Simulation summary

HfSc2Ga4 in Immm, on the lattice of HfTi2Ga4 by HSE06 => density of states within about 0.2 eV of the Fermi level 0.614 states/eV per atom
MgCdZn₂S₄ in I4̄2m by HSE06 => calculated band gap 3.2 eV
La₄MnPdN₄ in Cmmm by LDA (remark: doubtful: it includes the strain energy of another functional's geometry) => energy of formation -1.3 eV per atom
Li₇NbO₆ in R3 by r²SCAN => mean electron mass 2.79 electron masses
SrZnO₂ in R3̄m, -2% biaxial strain in the (10-10) plane by HSE06 => lattice constant a 3.865 Å, lattice constant c 17.66 Å, density 4.122 g/cm³, mean distance to the nearest neighbour 1.933 Å, shortest distance from O to its first shell of neighbours 1.743 Å, longest distance from O to its first shell of neighbours 1.743 Å
BaBi₂Al₂O₇ in R32, -2% uniaxial strain along [0001] by r2SCAN-L => volume 17 Å³ per atom
Pd₂AuCuSn₄ in P3̄m1 by MACE-MPA-0 (machine-learned potential) => bulk modulus 81 GPa
LaBaO₂Br in I4mm by revTPSS => mean electron mass 0.49 electron masses